Computed values

With r2SCAN, we obtain for W diffusion by exchange with a vacancy in cubic Mo3Si (Pm-3n) (substitutional on the Mo site, paired with a Mo vacancy, chemical potentials limited by the elemental phases or spontaneous vacancy formation, competing compounds neglected) (remark: this method missed its lab check; an upper bound; diffusion in real samples may be far faster) an E_a for diffusion, equilibrium c_v, Mo-rich of 5.48 eV and an E_a for diffusion, equilibrium c_v, Si-rich of 5.04 eV.
Calculations on Cr diffusion by exchange with a vacancy in hexagonal Ti2AlC (P63/mmc) (replacing aluminum, with an aluminum-site vacancy as its partner) with RPBE on r2SCAN geometries (remark: the same calculation in r2SCAN missed its lab check; diffusion in real samples may be far faster) yield an equilibrium-vacancy diffusion activation energy with μ_Al set to bulk Al of 3.48 eV.
With optB86b-vdW on r2SCAN geometries, we obtain for Re diffusion by exchange with a vacancy in tetragonal MoSi2 (I4/mmm) (substitutional on the Mo site, paired with a Mo vacancy, chemical potentials limited by the elemental phases or spontaneous vacancy formation, competing compounds neglected) (remark: the same calculation in r2SCAN missed its lab check; may not be converged with the cell's size; a structure wasn't relaxed in its final electronic state; an upper bound; diffusion in real samples may be far faster) an E_a for diffusion, equilibrium c_v, Mo-rich of 9.54 eV and an E_a for diffusion, equilibrium c_v, Si-rich of 8.16 eV.
With RPBE on r2SCAN geometries, we obtain for Bi diffusion by exchange with a vacancy in cubic Ir (Fm-3m) (replacing iridium, with an iridium-site vacancy as its partner) (remark: the same calculation in r2SCAN missed its lab check on differences between solutes) a Q with thermal equilibrium vacancies of 3.16 eV and a Q at fixed vacancy concentration of 1.68 eV.
With PBEsol on r2SCAN geometries, we obtain for Li diffusion by exchange with a vacancy in tetragonal IrO2 (P42/mnm) (substitutional on the Ir site, paired with an Ir vacancy, chemical potentials limited by the elemental phases or spontaneous vacancy formation, competing compounds neglected) (remark: the same calculation in r2SCAN missed its lab check; a structure wasn't relaxed in its final electronic state; diffusion in real samples may be far faster) an E_a for diffusion, equilibrium c_v, Ir-rich of 7.32 eV and an E_a for diffusion, equilibrium c_v, O-rich of 4.67 eV.
With optB86b-vdW on r2SCAN geometries, we obtain for Cd diffusion by exchange with a vacancy in hexagonal TiB2 (P6/mmm) (substitutional on the Ti site, paired with a Ti vacancy, chemical potentials limited by the elemental phases or spontaneous vacancy formation, competing compounds neglected) (remark: the same calculation in r2SCAN missed its lab check; may not be converged with the cell's size; diffusion in real samples may be far faster) an E_a for diffusion, equilibrium c_v, Ti-rich of 10.55 eV and an E_a for diffusion, equilibrium c_v, B-rich of 7.26 eV.
Calculations on Re diffusion by exchange with a vacancy in cubic RuSi (Pm-3m) (substitutional on the Si site, paired with a Si vacancy, chemical potentials limited by the elemental phases or spontaneous vacancy formation, competing compounds neglected) with PBEsol on r2SCAN geometries (remark: the same calculation in r2SCAN missed its lab check; may not be converged with the cell's size; diffusion in real samples may be far faster) yield an E_a for diffusion, equilibrium c_v, Ru-rich of 1.93 eV and an E_a for diffusion, equilibrium c_v, Si-rich of 2.85 eV.
Calculations on Li diffusion by exchange with a vacancy in tetragonal Nb4N3 (I4/mmm) (substitutional on the Nb site, paired with a Nb vacancy, chemical potentials limited by the elemental phases or spontaneous vacancy formation, competing compounds neglected) with r2SCAN (remark: this method missed its lab check; diffusion in real samples may be far faster) yield an E_a for diffusion, equilibrium c_v, Nb-rich of 5.20 eV and an E_a for diffusion, equilibrium c_v, N-rich of 3.57 eV.
With optB86b-vdW on r2SCAN geometries, we obtain for Sb diffusion by exchange with a vacancy in cubic HfC (Fm-3m) (substitutional on the C site, paired with a C vacancy, chemical potentials limited by the elemental phases or spontaneous vacancy formation, competing compounds neglected) (remark: the same calculation in r2SCAN missed its lab check; diffusion in real samples may be far faster) an E_a for diffusion, equilibrium c_v, Hf-rich of 3.72 eV and an E_a for diffusion, equilibrium c_v, C-rich of 5.14 eV.
Calculations on W diffusion by exchange with a vacancy in cubic Ag (Fm-3m) (replacing silver, with a silver-site vacancy as its partner) with RPBE on r2SCAN geometries (remark: the same calculation in r2SCAN missed its lab check on differences between solutes) yield a Q with thermal equilibrium vacancies of 1.73 eV and a Q at fixed vacancy concentration of 1.09 eV.
With RPBE on r2SCAN geometries, we obtain for Zr diffusion by exchange with a vacancy in cubic NiAl (Pm-3m) (initial Zr substitution on the Ni sublattice with an Ni vacancy, most stable pair places Zr on an Al site, chemical-potential bounds set by the pure elements or zero vacancy formation energy, no other compounds considered) (remark: the same calculation in r2SCAN missed its lab check; an upper bound; diffusion in real samples may be far faster) an E_a for diffusion, equilibrium c_v, Ni-rich of 3.16 eV and an E_a for diffusion, equilibrium c_v, Al-rich of 2.11 eV.
With PBEsol on r2SCAN geometries, we obtain for Cu diffusion by exchange with a vacancy in cubic OsAl (Pm-3m) (substitutional on the Os site, paired with an Os vacancy, chemical potentials limited by the elemental phases or spontaneous vacancy formation, competing compounds neglected) (remark: the same calculation in r2SCAN missed its lab check; an upper bound; diffusion in real samples may be far faster) an E_a for diffusion, equilibrium c_v, Os-rich of 4.29 eV and an E_a for diffusion, equilibrium c_v, Al-rich of 3.59 eV.
Calculations on Ti migration by the vacancy mechanism in Nb2N (P-31m) (on Nb's site, paired with a vacancy of Nb, rich limits set by the pure elements or spontaneous vacancies, ignoring other compounds) with RPBE on r2SCAN geometries (remark: the same calculation in r2SCAN missed its lab check; diffusion in real samples may be far faster) yield an E_a for diffusion, equilibrium c_v, Nb-rich of 5.66 eV and an E_a for diffusion, equilibrium c_v, N-rich of 4.44 eV.
Calculations on Zr diffusion by exchange with a vacancy in cubic W (Pm-3n) (replacing tungsten, with a tungsten-site vacancy as its partner) with PBEsol on r2SCAN geometries (remark: the same calculation in r2SCAN missed its lab check on differences between solutes) yield a Q with thermal equilibrium vacancies of 6.68 eV and a Q at fixed vacancy concentration of 2.92 eV.
Calculations on Si migration by the vacancy mechanism in NbSi2 (P6222) (self-diffusion, rich limits set by the pure elements or spontaneous vacancies, ignoring other compounds) with r2SCAN (remark: this method missed its lab check; diffusion in real samples may be far faster) yield an E_a for diffusion, equilibrium c_v, Nb-rich of 2.28 eV and an E_a for diffusion, equilibrium c_v, Si-rich of 3.09 eV.
With PBEsol on r2SCAN geometries, we obtain for Mg diffusion by exchange with a vacancy in cubic RhAl (Pm-3m) (substitutional on the Rh site, paired with a Rh vacancy, chemical potentials limited by the elemental phases or spontaneous vacancy formation, competing compounds neglected) (remark: the same calculation in r2SCAN missed its lab check; an upper bound; diffusion in real samples may be far faster) an E_a for diffusion, equilibrium c_v, Rh-rich of 5.42 eV and an E_a for diffusion, equilibrium c_v, Al-rich of 3.48 eV.